DFT results

With HSE06 hybrid DFT, we obtain for a Co_Al center in Pt3Al (I4/mcm, No. 140) (site fraction 1/8) a substitution energy of 2.6 eV.

With r2SCAN meta-GGA, we obtain for a Li_Ga center in Cu6ZnGa (P-6m2, No. 187) (site fraction 1/6) a substitution energy of 0.4 eV.

Calculations on a Ga_Mg center in MgBi2O6 (P42/mnm, No. 136) (site fraction 1/4) with r2SCAN meta-GGA yield a substitution energy of 1.2 eV.

With r2SCAN+D3(BJ)-ATM, we obtain for Au substituting for Mo in Mo2C (P-31m) (1 in 18) (remark: doubtful) a substitution energy of 2.6 eV.

With rMS-RPBEl, we obtain for a Lu_Au center in A15 V3Au (site fraction 1/8) (remark: doubtful: it includes the strain energy of another functional's geometry) a substitution energy of 2.5 eV.

Calculations on a vanadium-for-tantalum substitution in TaAu4 (C2/m, No. 12) (site fraction 1/6) with GGA-PBEsol yield a substitution energy of -0.3 eV.

With SevenNet-l3i5 (machine-learned potential), we obtain for a P_Se center (site 1 of 3) in La8Ge3Se5 (R-3m, No. 166) (site fraction 1/10) a substitution energy of 0.8 eV.

With PET-OMat-S (machine-learned potential), we obtain for Ti substituting for Sc (5-fold site) in Sc3AlO6 (C2/m) (1 in 12) a substitution energy of 1.5 eV.

With HSE06+D3(BJ), we obtain for Bi substituting for Se in 1T-VSe2 (P-3m1) (1 in 18) (remark: doubtful: the cells may differ in a second way, such as a distortion that only some of them made, so their differences needn't come from the stated change) a substitution energy of 0.4 eV.

With HSE06 hybrid DFT, we obtain for a Ga_Cd center (4-fold site) in NaCd4As3 (R-3m, No. 166) (site fraction 1/16) a substitution energy of 0.4 eV.

Calculations on a Ru_Zn center in stannite CZTS (site fraction 1/5) with mBEEF (remark: doubtful: it includes the strain energy of another functional's geometry) yield a substitution energy of 2.8 eV.

Calculations on Pd substituting for V (site 2 of 4) in SrV4O10 (P-1) (1 in 8) with SCAN+rVV10 (remark: doubtful: it includes the strain energy of another functional's geometry) yield a substitution energy of 7.7 eV.

Calculations on a Nb_Mo center in V2MoCr (Fm-3m, No. 225) (site fraction 1/8) with r2SCAN meta-GGA yield a substitution energy of 0.6 eV.

Calculations on Sb substituting for Se (site 4 of 6) in Hf3TiS2Se6 (P3m1) (1 in 18) with rVV10 yield a substitution energy of 2.5 eV.

Calculations on O substituting for F (2-fold site) in Rb2TiF5 (P4/mmm) (1 in 20) with DFT-LDA (remark: doubtful: it includes the strain energy of another functional's geometry) yield a substitution energy of -0.9 eV.

Calculations on a vanadium-for-silicon substitution in AlSiCN (P3m1, No. 156) (site fraction 1/18) with TM (remark: doubtful: it includes the strain energy of another functional's geometry) yield a substitution energy of 2.4 eV.

With GGA-PBEsol, we obtain for a Ni_Rh center in Mn3RhN (P-4m2, No. 115) (site fraction 1/8) a substitution energy of 0.4 eV.

With r2SCAN+SOC, we obtain for a Sr_Y center in Y2ZrRh3 (P-3m1, No. 164) (site fraction 1/12) a substitution energy of 1.6 eV.

With HSE06 hybrid DFT, we obtain for Pd substituting for Si in orthorhombic PtSi (Pnma) (1 in 16) (remark: doubtful: it includes the strain energy of another functional's geometry) a substitution energy of -0.1 eV.

With LAK, we obtain for Y substituting for Ca in Sr2CaAu (Cmcm) (1 in 6) (remark: doubtful: it includes the strain energy of another functional's geometry) a substitution energy of 0.5 eV.

Calculations on Ga substituting for Sn in SrMg2SnSi (I4mm) (1 in 5) with OFR2 (remark: doubtful: it includes the strain energy of another functional's geometry) yield a substitution energy of 0.1 eV.

With GGA-PBEsol, we obtain for a Sn_Si center (site 3 of 8) in Si8CGe7 (Pm, No. 6) (site fraction 1/16) a substitution energy of 0.8 eV.

Calculations on Co substituting for Pd in PdTeI (P42/mmc) (1 in 8) with r2SCAN+rVV10 yield a substitution energy of 0.2 eV.

With MACE-MPA-0 (machine-learned potential), we obtain for an Ir_Al center in MoSi2-type Cr2Al (site fraction 1/9) a substitution energy of 0.2 eV.

With r2SCAN+rVV10, we obtain for a Nb_Fe center in L12 Ni3Fe (Pm-3m, No. 221) (site fraction 1/8) a substitution energy of 0.1 eV.

Calculations on Hf substituting for Nb in Nb4Mo5 (I4/mmm) (1 in 12) with optB86b-vdW (remark: doubtful: it includes the strain energy of another functional's geometry) yield a substitution energy of 0.2 eV.

With r2SCAN meta-GGA, we obtain for Pt substituting for Ni in TiCoNiCu (Pmmm) (1 in 8) a substitution energy of -0.8 eV.

With GGA-PBEsol, we obtain for a Li_Pd center (next to 4 Au, 7 Pd and 1 W) in WPd4Au (Pmmm, No. 47) (site fraction 1/24) a substitution energy of -0.5 eV.

With AM05, we obtain for a Zn_Ge center in Nb2BGe (P63/mmc, No. 194) (site fraction 1/8) (remark: doubtful: it includes the strain energy of another functional's geometry) a substitution energy of 0.9 eV.

Calculations on I substituting for Se in Mg2CdZnSe4 (I-42m) (1 in 16) with BLYP (remark: doubtful: it includes the strain energy of another functional's geometry) yield a substitution energy of 1.7 eV.

Calculations on a Zn_Ag center (site 2 of 2) in 4H-silver (P63/mmc, No. 194) (site fraction 1/36) with DFT-LDA (remark: doubtful: it includes the strain energy of another functional's geometry) yield a substitution energy of -0.3 eV.

With PET-OMat-S (machine-learned potential), we obtain for Re substituting for Mo in TaMoSi (P-62m) (1 in 9) a substitution energy of -0.1 eV.